DFT results

ordered Mg₀.₅Cd₀.₅O [No. 166], Znᵢ | DFT-r2SCAN | intercalation voltage for one added Zn atom -2.30 V | ΔV_rel(Zn_i) 24.3 Å^3 | net spin moment change of the simulation cell after inserting one zinc atom 0.00 μB
NaInO2 [R-3m] | DFT-r2SCAN | mass density 5.70 g cm⁻³ | decomposition energy ΔE_d (compound minus competing phases) -171 meV atom⁻¹ | E_coh 4.17 eV per atom
Ba7 Cr1 O36 Ti20 [No. 1] | r2SCAN+U | mass density 5.29 g cm⁻³ | decomposition energy ΔE_d (compound minus competing phases) 101 meV atom⁻¹
ordered Ga₀.₂₅Al₀.₇₅P [No. 215] | DFT-r2SCAN | bulk modulus 90 GPa